Crystal; Case; Theory; Remark; Result
β-Si3N4; V_Si-V_N associate, on the N site with 3 Si neighbours at a mean 1.73 Å, net spin 2 μB at charge +1 and 1 μB at charge 0; DD-r2SCAN; "the carrier changes its orbital on the way; from an extrapolated curve; such barriers missed their lab check, and real ones can be far lower"; classical capture barrier from the configuration-coordinate curves (hole capture at charge 0) 0.13 eV
monoclinic HfO2; As_O, on the O site with 3 Hf neighbours at a mean 2.08 Å, net spin 1 μB at charge +2 and 0 μB at charge +1, in a metastable form at charge +1; HSE; "it has rearranged away from the named sites; one charge is never the lowest (negative U); such barriers missed their lab check, and real ones can be far lower"; "classical capture barrier from the configuration-coordinate curves (electron capture at charge +2) 1.19 eV; Marcus capture barrier (electron capture at charge +2) 1.14 eV"